First-principles data

compound & system & method & remark & average bond length for the stretching mode [Å] \\
\hline
amorphous SiO2 surface model (OH coverage = 4.1 nm⁻²) & band of the symmetric Si-O stretch of O bonded to C and Si (mixed with the skeletal bend at Si bonded to C and three O; one mode per cell) at the reacting site after the step O-H* + SiPh(OMe)3 → O-SiPh(OMe)2* + MeOH, 1.5 nm² cell & rev-vdW-DF2 & one small patch, and a learned potential made the glass; the product may have lower forms & 1.661 \\
H/Si(100)-(2×1) at 1 ML coverage (one H on each dimerized Si) & band of the Si-B stretch of B bonded to two Cl and Si (mixed with the symmetric B-Cl stretch of Cl bonded to B; one mode per cell) at the reacting site after the step Si-H* + BCl3 → Si-BCl2* + HCl, 1.2 nm² cell & PBEsol & the product may have lower forms & 2.006 \\